Simulation summary

According to r2SCAN+D3(BJ), SnI3 [C2/m] has an average distance from the I site to the atoms in its nearest-neighbour shell of 2.691 angstrom.

According to DFT-PBEsol, ordered Cs0.5Rb0.5InI3 [Cm] has an average distance from the I site to the atoms in its nearest-neighbour shell of 2.787 angstrom.